Calculated properties

With MACE-MPA-0 (machine-learned potential), we obtain for HfZrInN (P-3m1) a C44 of 77.74 GPa, a ν_VRH of 0.286, a polycrystalline longitudinal elastic wave velocity v_l of 5.033 km s⁻¹, a S-wave velocity of the polycrystalline material of 2.755 km s⁻¹ and a Θ_D (elastic) of 354.3 K.